Calculated properties

Within r2SCAN+rVV10 with HSE06 band edges, a film of Be(0001) [P6_3/mmc] on Si3N4(10-10) [P31c] (remark: this method failed a lab check: a barrier's change between two metals on one substrate) is found to have an electron barrier of 4.38 eV and a hole barrier of 1.76 eV.
a film of Au(100) [Fm-3m] on KAuO2(010) [Pmmm] was studied in r2SCAN+rVV10 with HSE06 band edges (remark: this method failed a lab check: a barrier's change between two metals on one substrate), where its electron barrier equals 1.96 eV and its hole barrier equals 0.941 eV.
P63/mmc Ti2AlC(0001) on Cmcm BaZnOS(010) was studied in r2SCAN+rVV10 with HSE06 band edges (remark: this method failed a lab check: a barrier's change between two metals on one substrate), where its electron barrier equals 0.537 eV and its hole barrier equals 2.84 eV.
Fm-3m HfN(100) on R-3m NaTlO2(10-11) was studied in r2SCAN+rVV10 with HSE06 band edges (remark: this method failed a lab check: a barrier's change between two metals on one substrate), where its electron barrier equals -0.0235 eV and its hole barrier equals 1.85 eV.